{"formula": "beta-gallium oxide", "sg": "C2/m, #12", "case": "As_Ga, Ga sublattice position coordinated by 6 O atoms, mean separation 2.00 Å, total spin magnetization 1 μB (charge state +1), 0 μB (charge state 0), metastable state of the +1 defect", "xc": "r2SCAN", "remark": "one charge is never the lowest (negative U); the host also self-traps holes; such barriers missed their lab check, and real ones can be far lower", "classical barrier for hole capture at charge state 0 (configuration-coordinate diagram) [eV]": 0.14, "activation barrier for capture of a hole at charge 0, Marcus model [eV]": 0.12}